Simulation summary

[PBEsol] HfGeSi₂O₈ (Immm, #71), neutral V(Si), 48 atoms per supercell (remark: doubtful: the moment doesn't fit the electron count, so bands are partly filled on this k-mesh): M_tot per cell = 2.571 μB, maximum atom-resolved spin moment = 0.524 μB
[HSE06] TiCo₄Ge₆ (I-42m, #121), (100) facet, film thickness 9.1 Å: calculated energy gap = 0.00 eV
[HSEsol] AsO₂ (Pnma, #62), two-dimensional structure, 1L: electron affinity = 4.47 eV
[MS0] InAl₃P₂As₂ (Pm, #6), neutral V(Al) (site 2 of 3), 32 atoms per supercell, pure elements as reference (remark: doubtful: it includes the strain energy of another functional's geometry): formation energy E_f = 3.96 eV
[MACE-MPA-0 (machine-learned potential)] La₃Pt₂ (R-3, #148), neutral V(La) (10-fold site), 30-atom cell, La-rich growth conditions (remark: doubtful: a label or description may not fit the structure that was computed): formation energy E_f = 0.69 eV
[PBEsol] Y5PtAu4 (P4/mmm): average volume per atom = 22.0 Å3/atom
[PET-OMat-S (machine-learned potential)] BaMgAgGa (R3m, #160): formation energy = -0.25 eV atom⁻¹
[HSE06] Sr₂Ca₂SO₃ (Imm2, #44): crystal density = 3.798 g/cc, average nearest-neighbour interatomic distance = 2.426 Å, cell parameter a = 5.241 Å, cell length b = 5.412 Å, c-axis lattice parameter = 10.34 Å, average distance from O to its 6 nearest neighbors = 2.618 Å
[PBEsol] Ba2AuCu (Amm2): N(E) within ~0.4 eV of E_F = 0.718 states/eV per atom
[HSE06] In5AlN3As3 (P31m) (remark: doubtful: it includes the strain energy of another functional's geometry): formation energy = 0.01 eV atom⁻¹
[TM] rock-salt NbC, Ru(Nb), 1 in every 16 substituted (remark: doubtful: it includes the strain energy of another functional's geometry): substitution energy = 3.46 eV
[PBEsol] UPdGa (P-62m, #189), (10-10) facet, film thickness 11.7 Å: work function = 3.33 eV
[HSEsol] CoPSe (P2₁3, #198), (001) facet, film thickness 11.0 Å: calculated energy gap = 0.98 eV
[PBEsol] LuCuSi (P63/mmc), La substituting for Lu, 1 in 8: N(E) within ~0.4 eV of E_F = 0.396 states/eV per atom
[MACE-MPA-0 (machine-learned potential)] La₃Pd₂CuAl₃ (P-62m, #189): bulk modulus B = 64 GPa
[HSE06] Sc₅Ga₂N₇ (C2/m, #12), neutral V(N) (site 4 of 4), 42 atoms per supercell, pure elements as reference (remark: doubtful: it includes the strain energy of another functional's geometry): formation energy E_f = 3.17 eV
[PBEsol] RhNbO4 (P2/c): average volume per atom = 10.8 Å3/atom
[HSE06] MgHfZrAg (P4mm, #99), (110) facet, film thickness 4.5 Å: N(E) within ~0.2 eV of E_F = 0.497 states/eV per atom
[r2SCAN] L12 Fe₃Ge, Cu(Ge), 1 in every 8 substituted: N(E) within ~0.4 eV of E_F = 0.487 states/eV per atom, spin polarization near E_F = -10.63 %, maximum atom-resolved spin moment = 2.702 μB
[PBEsol] NiAl₂O₄ (I4₁/amd, #141), Ta(Ni), 1 in every 4 substituted: c-axis lattice parameter = 8.167 Å, average bond length at the dopant site (4 nearest neighbors) = 1.948 Å, relative change in mean atomic volume = 2.913 %
[PBEsol] LaCrO₃ (R-3c, #167), Sr(La), 1 in every 8 substituted: substitution energy = 1.51 eV
[r2SCAN] CaNiSi2 (Cmcm): N(E) within ~0.2 eV of E_F = 0.389 states/eV per atom
[vdW-DF] Ca₂GeSiN₄ (I-4, #82), Bi(Si), 1 in every 4 substituted: M_tot per cell = 1 μB, maximum atom-resolved spin moment = 0.196 μB
[r²SCAN+rVV10] Sn₄Ge₄SSe₇ (Pm, #6), neutral V(Sn) (site 2 of 3), 32 atoms per supercell: mean outward displacement of first-shell atoms from the defect site = 0.103 Å, maximum atomic displacement in the host lattice = 0.626 Å
[HSE06] TiMnGa4 (P4/mmm), Hf substituting for Ti, 1 in 4: substitution energy = 0.70 eV
[mBEEF] In2Al4N3P3 (P3m1), Fe substituting for Al (site 4 of 4), 1 in 12 (remark: doubtful: the moment doesn't fit the electron count, so bands are partly filled on this k-mesh): M_tot per cell = 4.875 μB, maximum atom-resolved spin moment = 3.497 μB
[r2SCAN] TiPtSe3Te (P3m1): N(E) within ~0.4 eV of E_F = 0.416 states/eV per atom
[BLYP+U] K₃FeO₂ (P4₁2₁2, #92), S(O), 1 in every 8 substituted: M_tot per cell = 12 μB, maximum atom-resolved spin moment = 2.947 μB
[r²SCAN+D4+SOC] InGa3Se3S (Pm), sheet, 1 layer (remark: doubtful: it includes the strain energy of another functional's geometry): formation energy = -0.64 eV atom⁻¹
[HSE06] CsLa₂CuSe₄ (Cmcm, #63), neutral V(La), 32 atoms per supercell, pure elements as reference (remark: doubtful: it includes the strain energy of another functional's geometry): formation energy E_f = 8.44 eV
[r2SCAN] Ca₂AgGaN (P2₁/m, #11), (010) facet, film thickness 7.2 Å: surface formation energy = 0.98 J/m²
[HSE06] MgPdGa (P-62m, #189), (10-10) facet, film thickness 8.5 Å (remark: doubtful: it includes the strain energy of another functional's geometry): surface formation energy = 1.09 J/m²